{"compound": "La6CoInSi", "space_group": "Immm, No. 71", "system": "(011) facet", "method": "RPBE", "adsorption energy of H by RPBE [eV]": -0.93}